DFT results

| Compound | System | Theory | Remark | Result |
|---|---|---|---|---|
| Si$_2$I$_6$(s) | molecular solid, space group: R$\bar{3}$, formula units per primitive cell: 1 | rev-vdW-DF2 | - | mean Si-I bond length 2.464 Å; mean Si-Si bond length 2.346 Å; shortest intermolecular I-I contact 4.13 Å |
| elementary step BBB* + * → B2* + B* on TaSi$_2$(10$\bar{1}$2) with Si termination | - | harmonic transition-state theory on RPBE//rev-vdW-DF2 | the saddle has no imaginary mode on a rigid slab | log10 of the backward rate constant in s⁻¹ (300 °C, per site at unit coverages) 9.2 |
| pseudomorphic Os on Pt(110) | 3 monolayers | r2SCAN+rVV10 | the program warned about an electronic state; the slab's magnetism may be an artefact | work function 4.65 eV; shortest distance from the first layer to substrate Pt 2.72 Å; Bader charge per atom of the first layer 0.27 e; magnitude of the top layer's Hirshfeld spin moment per atom 0.02 μB; top layer's d-band centre relative to the Fermi level -1.77 eV |
| the aqueous cleavage of the Si-O bond of SiH(OSiH3)2-OSiH3 (a cluster model of hydrogen silsesquioxane) by HF with H3O⁺ | 3 further explicit waters, etchant at 1 mol/L, its parts already together, associative path | r2SCAN-D4/SMD//B3LYP-D4 | this method missed its lab check | Gibbs energy of the reactant complex relative to the separated reactants (25 °C) 37.4 kJ/mol; Gibbs energy of the first transition state relative to the separated reactants (Si-F forms and 3 H transfers, 25 °C) 74.7 kJ/mol; Gibbs energy of the first intermediate relative to the separated reactants (adduct, 25 °C) 55.1 kJ/mol; Gibbs energy of the second intermediate relative to the separated reactants (adduct, 25 °C) 56.3 kJ/mol; Gibbs energy of the product complex relative to the separated reactants (25 °C) 27.7 kJ/mol |
| uncovered (110) face of molybdenum | surface Mo atom (bonded to 10 Mo, and to F of the adsorbate; level with the adsorbate-free surface's top heavy atom; one of 2 alike) beside intact adsorbed hexafluorobutadiene, at a coverage of 0.89/nm² | RPBE ΔSCF on r2SCAN+rVV10 geometries | its lab check passed, but had no case like this; at best metastable, as a reacted form is lower | core-level Mo 3d5/2 binding energy (from the Fermi level, calibrated to one measured line) 227.76 eV; core-level Mo 3d5/2 binding-energy shift (relative to the substrate's own line) -0.13 eV |
| InGaZnO$_4$ (amorphous, quench rate = 3 K/ps) | In atom (bonded to 6 O; 2.94 Å from the defect) at interstitial H (charge -1; as H on metal; nearest metals Zn at 1.5 Å, Ga at 2.5 Å, Ga at 2.7 Å, In at 2.9 Å and Ga at 3.0 Å) | r2SCAN | not checked against measurements; a learned potential made the glass; usually not the lowest form at this charge; includes a lasting rearrangement of the glass; without the cell's charged background, about 0.2 eV higher per unit of positive charge; with the core hole its sign may differ | initial-state In 1s binding-energy shift (relative to its element's mean in the defect-free film) -0.20 eV; initial-state In 1s binding-energy shift (relative to the same atom without the defect) -0.04 eV |
| Cl in the symmetric tilt Σ3(112)/[1$\bar{1}$0] GB of fcc Rh | on a Rh site at a distance of 3.6 Å from the grain boundary plane, 1 solute atom per 0.71 nm² of boundary | r2SCAN | this method missed its lab check | segregation energy from a substitutional site in bulk Rh (negative if bound) -0.19 eV |
| atomic P adsorbed on Al/Rh-terminated RhAl(110) | - | rev-vdW-DF2 | - | net Bader charge on the adsorbate -1.04 e; work function change on adsorption (one adsorbate per 1.01 nm²) 0.09 eV; highest harmonic wavenumber of the adsorbate 292 cm-1 |
| formation of [Zn(C$_2$O$_4$)(OH)(H$_2$O)$_2$]⁻ from aqueous [Zn(C$_2$O$_4$)(H$_2$O)$_4$] with release of H$_2$O and H⁺ | ligand, in any protonation state: oxalate | ωB97M-V/C-PCM//B3LYP-D4 with no outer waters and a literature proton hydration energy | the same calculation in ωB97M-V/SMD missed its lab check | pKa at 25 °C 8.0 |
| fluorine substituted for oxygen in a stack of orthorhombic Hf$_{0.5}$Zr$_{0.5}$O$_2$ sandwiched between tungsten (001) electrodes | site coordinated to 1 W and 2 Zr, 2.2 Å from the electrode's surface plane at interface 2, 7.5×10¹³ cm⁻² | PBEsol | one site in one model; includes a wider rearrangement of the stack; the oxide holds a little charge at the Fermi level; only its sign was checked against measurements | shift of the electron barrier (positive if the effective work function rises) 0.00 eV |
| clean ($\bar{1}$11) surface of monoclinic HfO$_2$ | ordered monolayer of the thiol C12H26S (R-SH → RS* + H*, R = dodecyl, H* on a surface anion), 4.58 molecules per square nanometre, with 2 in the computational cell | rev-vdW-DF2 | this kind of calculation missed its lab check; protons moved, so the layer isn't quite the equation's product | monolayer thickness (from the uncoated surface's top atom to the molecules', not counting H) 13.2 Å |
| H + Al system (two neutral atoms in free space) | lowest potential curve found, separated-atom asymptote set to zero | scalar-relativistic ωB97M-V | not checked against measurements | interaction energy (0.6 Å apart) 32.86 eV; interaction energy (0.7 Å apart) 20.57 eV; interaction energy (0.8 Å apart) 12.22 eV; interaction energy (0.9 Å apart) 6.596 eV; interaction energy (1 Å apart) 2.853 eV; interaction energy (1.1 Å apart) 0.397 eV |